DFT results

tetragonal ScPt9Ga2 [P4/mmm, #123]
functional: r²SCAN
absorption cross section per unit volume of a small sphere in water from 400 to 700 nm: 8.9 μm²/μm³
absorption cross section per unit volume of a small sphere in water from 700 to 1350 nm: 4.3 μm²/μm³

orthorhombic La3Ir3Ga [Cmcm, #63]
functional: r²SCAN
density of states at the Fermi level: 0.45 per eV per atom

monoclinic Zr2Ni6Si [C2/m, #12]
functional: r²SCAN
absorption cross section per unit volume of a small sphere in water from 400 to 700 nm: 15 μm²/μm³
absorption cross section per unit volume of a small sphere in water from 700 to 1350 nm: 4.4 μm²/μm³

SrCaIr2 [Amm2]
functional: r²SCAN
Sr-site V_zz: 3.52 ×10²¹ V/m²
EFG asymmetry parameter η at the Sr site: 0.19
absolute value of the nuclear quadrupole coupling constant of strontium: 25.9 MHz
highest NQR transition frequency for Sr: 4.31 MHz
Ca-site V_zz: 2.18 ×10²¹ V/m²
EFG asymmetry parameter η at the Ca site: 0.41

tetragonal Rh5Zn [P4/mmm, #123]
functional: r²SCAN
avg. Bader charge (Rh): -0.08 e
avg. Bader charge (Zn): 0.40 e

monoclinic Ba3Ca2Si2N6 [C2/c, #15]
functional: r²SCAN
shear modulus of elasticity: 35.6 GPa
Young's modulus of elasticity: 93.4 GPa
ν: 0.31
calculated density: 4.69 g/cm3
bulk modulus of elasticity: 82.6 GPa
A^U: 0.59

triclinic FrCl4 [P1, #1]
functional: r²SCAN+rVV10
distance between nearest chlorine atoms: 2.07 Å
closest Fr–Cl contact distance: 3.47 Å

tetragonal Mg3Pd4Si [I4/mmm, #139]
functional: r²SCAN
width of the energy range where the principal components of Re ε differ in sign: 0.00 eV
mean imaginary dielectric constant ε₂ due to interband transitions at wavelengths of 800 to 2500 nm: 20

orthorhombic CeRhSe3 [Pnma, #62]
functional: r²SCAN
magnetic moment: 0.00 Bohr magnetons per atom

hexagonal Ti4SnC2As [P-6m2, #187]
functional: r²SCAN
absorption cross section per unit volume of a small sphere in water from 400 to 700 nm: 13 μm²/μm³
absorption cross section per unit volume of a small sphere in water from 700 to 1350 nm: 5.0 μm²/μm³

Fr4USe4 [I-42m]
functional: r²SCAN+rVV10
U-projected spin moment magnitude from a calculation with spin-orbit coupling: 1.73 μB
total spin moment (SOC included): 1.92 μB per formula unit

In7IrTaO8 [F-43m]
functional: r²SCAN
B_0: 113 GPa

TlGaOS [Pca21]
functional: r²SCAN+rVV10
Bader volume averaged over Tl sites: 29.2 Å3
Bader volume averaged over Ga sites: 10.1 Å3
Bader volume averaged over O sites: 15.3 Å3
Bader volume averaged over S sites: 28.4 Å3

LaCrFe11 [Imm2]
functional: r²SCAN
spontaneous magnetization: 1.61 T
P(E_F): -47 %

monoclinic C9H8ClCoN3O3 [Cc, #9]
functional: r²SCAN+rVV10
m*_h (6° off [101]): 5.0 m_e
effective mass of holes in the b direction: 5.1 m_e
m*_h (21° off [10−1]): 44 m_e

Ag2Zn(SCN)4 [C2/c]
functional: HSE
theoretical VBM–CBM gap: 4.26 eV

Ti3NbAl2 [P-3m1]
functional: r²SCAN
B_0: 130 GPa

ScBr4 [C2/m]
functional: r²SCAN+rVV10
distance to the convex hull: 54 meV/atom
cohesive energy: 3.54 eV atom⁻¹
calculated density: 3.39 g/cm3

orthorhombic Sr2Rh5Cu5 [Pmmm, #47]
functional: r²SCAN
Bader volume averaged over Sr sites: 16.9 Å3
Bader volume averaged over Rh sites: 19.1 Å3
Bader volume averaged over Cu sites: 13.5 Å3

tetragonal Fe13Ir3 [P4/mmm, #123]
functional: r²SCAN
magnetic moment: 2.42 Bohr magnetons per atom

cubic Mn2FeRu [F-43m, #216]
functional: r²SCAN
ε_2^inter(3 eV): 18
ε_2^inter(5 eV): 8.1

orthorhombic Au2In2Sn [Cmcm, #63]
functional: r²SCAN
450 nm reflectance: 75 %
550 nm reflectance: 73 %
633 nm reflectance: 71 %
650 nm reflectance: 70 %

tetragonal Ta2NbIn [P4/mmm, #123]
functional: r²SCAN
theoretical E_g^SOC: 0.00 eV

orthorhombic Sr4PdAg3 [Pmm2, #25]
functional: r²SCAN
remark: metallic, and in good metals electrons carry most of the heat
Pugh ratio (K/G): 2.03
longitudinal wave velocity: 3.20 km s⁻¹
shear sound velocity: 1.75 km s⁻¹
mean sound speed: 1.95 km s⁻¹
Debye characteristic temperature: 185 K
theoretical minimum κ_L: 0.38 W/mK